First-principles data

1. Sr2SiSe4 (space group Ama2): the Bethe-Salpeter equation (on r²SCAN's bands) lowest singlet exciton binding energy from the Bethe–Salpeter equation 0.256 eV, energy spacing from the lowest singlet exciton (S1) to the first nondark one 74 meV
2. β-trilithium tantalate: the Bethe-Salpeter equation (on r²SCAN's bands) lowest singlet exciton binding energy from the Bethe–Salpeter equation 1.418 eV, energy of the first bright exciton relative to the lowest singlet exciton 0.000 meV, energy spacing from the lowest singlet exciton (S1) to the first nondark one 0.000 meV, total oscillator strength per unit volume of the lowest-energy bright exciton 0.10 per nm³, lowest bright exciton oscillator strength for optimally polarised light 0.3 per nm³, exciton singlet–triplet splitting 364.0 meV
3. CdXe2Br2 (space group P-3m1), gap: HSE06: the Bethe-Salpeter equation (on r²SCAN's bands) lowest singlet exciton binding energy from the Bethe–Salpeter equation 0.864 eV, energy of the first bright exciton relative to the lowest singlet exciton 349 meV, total oscillator strength per unit volume of the lowest-energy bright exciton 2.54 per nm³, exciton singlet–triplet splitting 212.3 meV
4. AgLuPbF6 (space group P-6): the Bethe-Salpeter equation (on r²SCAN's bands) lowest singlet exciton binding energy from the Bethe–Salpeter equation 2.364 eV, energy of the first bright exciton relative to the lowest singlet exciton 1726 meV, energy spacing from the lowest singlet exciton (S1) to the first nondark one 0.000 meV, total oscillator strength per unit volume of the lowest-energy bright exciton 1.23 per nm³, lowest bright exciton oscillator strength for optimally polarised light 1.8 per nm³, exciton singlet–triplet splitting 605.3 meV
5. Ac2SeF4 (space group R-3m): the Bethe-Salpeter equation (on r²SCAN's bands) lowest singlet exciton binding energy from the Bethe–Salpeter equation 0.635 eV, energy of the first bright exciton relative to the lowest singlet exciton 0.000 meV, total oscillator strength per unit volume of the lowest-energy bright exciton 3.59 per nm³, lowest bright exciton oscillator strength for optimally polarised light 5.4 per nm³, exciton singlet–triplet splitting 136.5 meV
6. As3S6I (space group P-1): the Bethe-Salpeter equation (on r²SCAN's bands) lowest singlet exciton binding energy from the Bethe–Salpeter equation 0.642 eV, energy of the first bright exciton relative to the lowest singlet exciton 67 meV, total oscillator strength per unit volume of the lowest-energy bright exciton 0.13 per nm³, lowest bright exciton oscillator strength for optimally polarised light 0.4 per nm³, exciton singlet–triplet splitting 422.9 meV
7. MgBeI4 (space group I41/a), gap: HSE06: the Bethe-Salpeter equation (on r²SCAN's bands) lowest singlet exciton binding energy from the Bethe–Salpeter equation 0.436 eV
8. scheelite strontium tungsten oxide (space group I4_1/a): the Bethe-Salpeter equation (on r²SCAN's bands) lowest singlet exciton binding energy from the Bethe–Salpeter equation 2.009 eV, energy of the first bright exciton relative to the lowest singlet exciton 400 meV, energy spacing from the lowest singlet exciton (S1) to the first nondark one 212 meV, total oscillator strength per unit volume of the lowest-energy bright exciton 0.44 per nm³, lowest bright exciton oscillator strength for optimally polarised light 1.3 per nm³, exciton singlet–triplet splitting 260.9 meV
9. SnBa2Br3Cl3 (space group Pnma): the Bethe-Salpeter equation (on r²SCAN's bands) lowest singlet exciton binding energy from the Bethe–Salpeter equation 0.607 eV, energy of the first bright exciton relative to the lowest singlet exciton 0.000 meV, energy spacing from the lowest singlet exciton (S1) to the first nondark one 0.000 meV, total oscillator strength per unit volume of the lowest-energy bright exciton 1.39 per nm³, lowest bright exciton oscillator strength for optimally polarised light 4.2 per nm³, exciton singlet–triplet splitting 850.7 meV
10. BaBO2Cl (space group P2_1), gap: HSE06: the Bethe-Salpeter equation (on r²SCAN's bands) lowest singlet exciton binding energy from the Bethe–Salpeter equation 1.668 eV, energy of the first bright exciton relative to the lowest singlet exciton 617 meV, total oscillator strength per unit volume of the lowest-energy bright exciton 0.25 per nm³, lowest bright exciton oscillator strength for optimally polarised light 0.7 per nm³, exciton singlet–triplet splitting 154.7 meV
11. lithium beryllium phosphate (space group I-4), gap: G0W0: the Bethe-Salpeter equation (on r²SCAN's bands) lowest singlet exciton binding energy from the Bethe–Salpeter equation 1.360 eV, energy of the first bright exciton relative to the lowest singlet exciton 0.000 meV, energy spacing from the lowest singlet exciton (S1) to the first nondark one 0.000 meV, total oscillator strength per unit volume of the lowest-energy bright exciton 0.62 per nm³, lowest bright exciton oscillator strength for optimally polarised light 0.9 per nm³, exciton singlet–triplet splitting 336.7 meV
12. TaLa2SbO8 (space group P2): the Bethe-Salpeter equation (on r²SCAN's bands) lowest singlet exciton binding energy from the Bethe–Salpeter equation 0.793 eV, energy of the first bright exciton relative to the lowest singlet exciton 456 meV, total oscillator strength per unit volume of the lowest-energy bright exciton 0.39 per nm³, lowest bright exciton oscillator strength for optimally polarised light 1.2 per nm³, exciton singlet–triplet splitting 156.6 meV
13. HfLiRbO3 (space group Cmcm): the Bethe-Salpeter equation (on r²SCAN's bands) lowest singlet exciton binding energy from the Bethe–Salpeter equation 1.039 eV, energy of the first bright exciton relative to the lowest singlet exciton 9 meV, total oscillator strength per unit volume of the lowest-energy bright exciton 1.51 per nm³, lowest bright exciton oscillator strength for optimally polarised light 4.5 per nm³, exciton singlet–triplet splitting 225.8 meV
14. magnesium disulfate (space group P2_1): the Bethe-Salpeter equation (on r²SCAN's bands) lowest singlet exciton binding energy from the Bethe–Salpeter equation 2.267 eV, energy spacing from the lowest singlet exciton (S1) to the first nondark one 412 meV, exciton singlet–triplet splitting 300.8 meV
15. TiSbI3Cl4 (space group P6_3mc), gap: HSE06: the Bethe-Salpeter equation (on r²SCAN's bands) lowest singlet exciton binding energy from the Bethe–Salpeter equation 0.557 eV
16. (H3O)MgF3·6H2O (space group R3): the Bethe-Salpeter equation (on r²SCAN's bands) lowest singlet exciton binding energy from the Bethe–Salpeter equation 1.749 eV, energy of the first bright exciton relative to the lowest singlet exciton 48 meV, energy spacing from the lowest singlet exciton (S1) to the first nondark one 48 meV, total oscillator strength per unit volume of the lowest-energy bright exciton 1.71 per nm³, lowest bright exciton oscillator strength for optimally polarised light 2.6 per nm³, exciton singlet–triplet splitting 307.7 meV
17. Hf5Lu2O13 (space group P1): the Bethe-Salpeter equation (on r²SCAN's bands) lowest singlet exciton binding energy from the Bethe–Salpeter equation 0.758 eV, energy of the first bright exciton relative to the lowest singlet exciton 296 meV, total oscillator strength per unit volume of the lowest-energy bright exciton 0.19 per nm³, lowest bright exciton oscillator strength for optimally polarised light 0.6 per nm³, exciton singlet–triplet splitting 43.5 meV
18. TiAg2Br6 (space group R-3), gap: HSE06: the Bethe-Salpeter equation (on r²SCAN's bands) lowest singlet exciton binding energy from the Bethe–Salpeter equation 0.585 eV, energy of the first bright exciton relative to the lowest singlet exciton 184 meV, energy spacing from the lowest singlet exciton (S1) to the first nondark one 184 meV, total oscillator strength per unit volume of the lowest-energy bright exciton 1.57 per nm³, lowest bright exciton oscillator strength for optimally polarised light 2.4 per nm³, exciton singlet–triplet splitting 95.5 meV
19. layered alpha-lithium metaaluminate: the Bethe-Salpeter equation (on r²SCAN's bands) lowest singlet exciton binding energy from the Bethe–Salpeter equation 0.779 eV, energy of the first bright exciton relative to the lowest singlet exciton 0.000 meV, total oscillator strength per unit volume of the lowest-energy bright exciton 11.27 per nm³, lowest bright exciton oscillator strength for optimally polarised light 16.9 per nm³, exciton singlet–triplet splitting 277.7 meV
20. scheelite-type barium tungsten oxide (space group I4_1/a), gap: HSE06: the Bethe-Salpeter equation (on r²SCAN's bands) lowest singlet exciton binding energy from the Bethe–Salpeter equation 2.201 eV, energy of the first bright exciton relative to the lowest singlet exciton 371 meV, total oscillator strength per unit volume of the lowest-energy bright exciton 0.47 per nm³, lowest bright exciton oscillator strength for optimally polarised light 1.4 per nm³, exciton singlet–triplet splitting 302.6 meV
21. HfMgF6 (space group Fm-3m): the Bethe-Salpeter equation (on r²SCAN's bands) lowest singlet exciton binding energy from the Bethe–Salpeter equation 3.579 eV, energy of the first bright exciton relative to the lowest singlet exciton 733 meV, total oscillator strength per unit volume of the lowest-energy bright exciton 0.54 per nm³, lowest bright exciton oscillator strength for optimally polarised light 0.5 per nm³, exciton singlet–triplet splitting 330.9 meV
22. Ba2RaCl6 (space group Immm), gap: HSE06: the Bethe-Salpeter equation (on r²SCAN's bands) lowest singlet exciton binding energy from the Bethe–Salpeter equation 1.073 eV, energy of the first bright exciton relative to the lowest singlet exciton 208 meV, exciton singlet–triplet splitting 146.3 meV
23. Sr2Ba2As2Te (space group R-3m): the Bethe-Salpeter equation (on r²SCAN's bands) lowest singlet exciton binding energy from the Bethe–Salpeter equation 0.210 eV, energy of the first bright exciton relative to the lowest singlet exciton 22 meV, energy spacing from the lowest singlet exciton (S1) to the first nondark one 22 meV, total oscillator strength per unit volume of the lowest-energy bright exciton 0.42 per nm³, lowest bright exciton oscillator strength for optimally polarised light 0.6 per nm³, exciton singlet–triplet splitting 19.4 meV
24. CHA-type silicon(IV) oxide: the Bethe-Salpeter equation (on r²SCAN's bands) lowest singlet exciton binding energy from the Bethe–Salpeter equation 2.053 eV, energy spacing from the lowest singlet exciton (S1) to the first nondark one 667 meV, exciton singlet–triplet splitting 186.3 meV [observed: SiO2 (α-quartz, P3121): exciton binding energy = 0.6 eV (single crystal, approximate, absorption edge minus first exciton peak)]
25. caesium hexafluorohafnate (space group Fm-3m): the Bethe-Salpeter equation (on r²SCAN's bands) lowest singlet exciton binding energy from the Bethe–Salpeter equation 3.238 eV, energy of the first bright exciton relative to the lowest singlet exciton 97 meV, total oscillator strength per unit volume of the lowest-energy bright exciton 0.54 per nm³, lowest bright exciton oscillator strength for optimally polarised light 0.5 per nm³, exciton singlet–triplet splitting 375.4 meV
26. HgMgCs2F6 (space group Fm-3m): the Bethe-Salpeter equation (on r²SCAN's bands) lowest singlet exciton binding energy from the Bethe–Salpeter equation 1.850 eV, exciton singlet–triplet splitting 948.6 meV
27. Mg(ClO4)2·4H2O (space group C2/m): the Bethe-Salpeter equation (on r²SCAN's bands) lowest singlet exciton binding energy from the Bethe–Salpeter equation 2.358 eV, energy spacing from the lowest singlet exciton (S1) to the first nondark one 197 meV, exciton singlet–triplet splitting 700.2 meV
28. hexagonal La2O3 (space group P-3m1), gap: HSE06: the Bethe-Salpeter equation (on r²SCAN's bands) lowest singlet exciton binding energy from the Bethe–Salpeter equation 0.597 eV, energy of the first bright exciton relative to the lowest singlet exciton 69 meV, total oscillator strength per unit volume of the lowest-energy bright exciton 0.34 per nm³, lowest bright exciton oscillator strength for optimally polarised light 1.0 per nm³, exciton singlet–triplet splitting 144.2 meV
29. AgNa2Br3 (space group P-3m1), gap: HSE06: the Bethe-Salpeter equation (on r²SCAN's bands) lowest singlet exciton binding energy from the Bethe–Salpeter equation 0.480 eV, exciton singlet–triplet splitting 52.6 meV
30. Cu2CsI3 (space group Cmcm), gap: HSE06: the Bethe-Salpeter equation (on r²SCAN's bands) lowest singlet exciton binding energy from the Bethe–Salpeter equation 0.376 eV, energy of the first bright exciton relative to the lowest singlet exciton 0.000 meV [observed: exciton binding energy = 346 meV (single crystal)]
31. Be2Na2O3 (space group I2_13): the Bethe-Salpeter equation (on r²SCAN's bands) lowest singlet exciton binding energy from the Bethe–Salpeter equation 1.146 eV, energy of the first bright exciton relative to the lowest singlet exciton 333 meV, total oscillator strength per unit volume of the lowest-energy bright exciton 1.24 per nm³, lowest bright exciton oscillator strength for optimally polarised light 1.2 per nm³, exciton singlet–triplet splitting 151.2 meV
32. potassium trichloride (space group P2/m): the Bethe-Salpeter equation (on r²SCAN's bands) lowest singlet exciton binding energy from the Bethe–Salpeter equation 1.795 eV, energy of the first bright exciton relative to the lowest singlet exciton 509 meV, total oscillator strength per unit volume of the lowest-energy bright exciton 12.54 per nm³, lowest bright exciton oscillator strength for optimally polarised light 37.6 per nm³, exciton singlet–triplet splitting 718.6 meV